First-principles data

crystal  space group  functional  remark  highest phonon wavenumber at q = 0 (without LO–TO splitting) [1/cm]
MgCd₂Te₃  Cmc2₁  DFT-HSE06  without LO-TO splitting  247